First-principles data

At the r²SCAN level, La1 Ru5 (P6/mmm) shows a maximum local magnetic moment of 1.20 Bohr magnetons, a saturation magnetization of 0.54 T, a magnitude of the spin polarisation P at the Fermi energy of 2 % and an energy of the lowest non-ferromagnetic order relative to the ferromagnetic state of 20.5 meV per magnetic atom.
At the r2SCAN+rVV10 level, EuPdHg2 (Cmcm) (remark: the magnetic order is undecided) shows a maximum local magnetic moment of 6.76 Bohr magnetons, a saturation magnetization of 0.00 T, a magnitude of the spin polarisation P at the Fermi energy of 0.00 % and an energy of the lowest non-ferromagnetic order relative to the ferromagnetic state of -6 meV per magnetic atom.